Calculations on the reaction C3H9OSi* + H* → C3H10OSi at a full inhibitor layer of (diethylamino)trimethylsilane (bound by SiMe3(NEt2) + H* → SiC3H9* + C4H11N; 2.8 per nm²) on a-SiO2 with a surface OH coverage of 4.1 per nm² (A = 1.45 nm² per cell) with transition-state theory on ωB97M-V//r²SCAN+rVV10 (remark: r2SCAN+rVV10 missed its lab check on layers' densities and losses; one patch of a glass that a learned potential made; the slab has a lower form; with estimated vibrations) yield an E_A (Arrhenius) for volatile product desorption at 250 °C of 0.61 eV and a log10(k_des/s⁻¹) of the gaseous product at 250 °C of 11.6.